{"formula": "theta-Al2O3", "case": "Mg_Al-Hf_Al pair, charge -1, spin 1/2, on the Al site with 6 O at a mean 1.93 Å and the Al site with 6 O at a mean 1.93 Å, about C1 symmetry, nucleus: Al with 4 O at 1.75 to 1.80 Å, 3.01 Å from the atom with the most spin", "xc": "PBEsol on HSE06 geometries", "quadrupole coupling eQVzz/h of ²⁷Al [MHz]": -5.46, "net spin on the atom (in its Voronoi cell) [electrons]": 0.091}
{"formula": "AlN", "case": "V_Al-S_N pair, charge -1, spin 1/2, about C1 symmetry, nucleus: Al with 4 N at 1.87 to 1.90 Å, 1.87 Å from the atom with the most spin", "xc": "HSE06", "quadrupole coupling eQVzz/h of ²⁷Al [MHz]": 3.93, "field-gradient asymmetry η": 0.66, "net spin on the atom (in its Voronoi cell) [electrons]": 0.001, "net s spin on the atom (in its PAW sphere) [electrons]": -0.003, "net p spin on the atom (in its PAW sphere) [electrons]": -0.005, "net d spin on the atom (in its PAW sphere) [electrons]": 0.005}